First-principles data

solid Rh(C12H21Si)(C5H11Si)2 (C12H21Si has SMILES Cc1c(C)c([Si](C)(C)C)[c-](C)c1C, C5H11Si has SMILES [CH-]=C[Si](C)(C)C), molecular crystal, space group P212121, 4 formula units per primitive cell
functional: rev-vdW-DF2
density: 1.287 g/cm³
shortest lattice constant: 9.871 Å
middle lattice constant: 12.704 Å
longest lattice constant: 20.362 Å

monoclinic (P21/c) Hf0.5Zr0.5O2 with Sn on 6.25% of the cation sites, clamped to the polar phase's (111) plane at +2% biaxial strain, in its own lowest orientation, one quasi-random Hf15Zr15Sn2O64 cell
functional: r2SCAN+rVV10
density: 8.208 g/cm³
effective polar phonon frequency: 340 cm-1

solid Os(C11H17)(C7H5F6) (C11H17 has SMILES CCc1c(C)c(C)[c-](C)c1C, C7H5F6 has SMILES C=C(C=C([CH2-])C(F)(F)F)C(F)(F)F), molecular crystal, space group P21, 2 formula units per primitive cell, hypothetical packing copied from the Ru analogue
functional: rev-vdW-DF2
density: 2.079 g/cm³
lattice constant along the unique axis: 13.416 Å

tetragonal (P42/nmc) Hf0.5Zr0.5O2 with La on 3.12% of the cation sites and P on 3.12% of the cation sites, stress-free, one quasi-random Hf15Zr15LaPO64 cell
functional: r2SCAN+rVV10
remark: the tetragonal cell is distorted, and is tetragonal only on average
density: 8.079 g/cm³
effective polar phonon frequency: 213 cm-1

amorphous Ru36Ta54C10, melt-quenched
functional: DFT-PBEsol
remark: a learned potential made the glass
density: 14.8 g/cm³

solid Ta(C5H15N2Si)(NtBu)(NMe2)2 (C5H15N2Si has SMILES CN(C)[N-][Si](C)(C)C), crystalline molecular solid, P21/c symmetry, primitive-cell Z = 8
functional: rev-vdW-DF2
density: 1.530 g/cm³
lattice constant along the unique axis: 33.381 Å

Ti36Si24C40 (amorphous), melt-and-quench method
functional: DFT-PBEsol
remark: some light atoms bonded to each other; not fully relaxed; a learned potential made the glass
density: 4.08 g/cm³

solid Tb(diglyme)(hfac)3, molecular crystal, space group Pna2_1, Z = 4
functional: rev-vdW-DF2
density: 1.983 g/cm³
shortest lattice constant: 11.154 Å
middle lattice constant: 12.377 Å
longest lattice constant: 22.187 Å

Be-substituted wurtzite ZnO (8.33% cation-site substitution), (0001) film, +3% epitaxial strain, one Zn44Be4O48 SQS supercell
functional: r2SCAN+rVV10
density: 5.534 g/cm³
effective polar phonon frequency (perpendicular to c): 396 cm-1
effective polar phonon frequency (along c): 364 cm-1

monoclinic P21/c ZrO2 doped with 6.25% Sn on the cation sites, +2% biaxial strain relative to the polar phase's (111) plane, lowest-energy orientation for this phase, one Zr30Sn2O64 SQS cell
functional: r2SCAN+rVV10
density: 6.114 g/cm³
effective polar phonon frequency: 340 cm-1

Ru45Al30C25 (amorphous), melt-and-quench method
functional: DFT-PBEsol
remark: some light atoms bonded to each other; a learned potential made the glass
density: 7.65 g/cm³

amorphous Ti45N30O25, melt-quenched
functional: DFT-PBEsol
remark: a learned potential made the glass
density: 4.61 g/cm³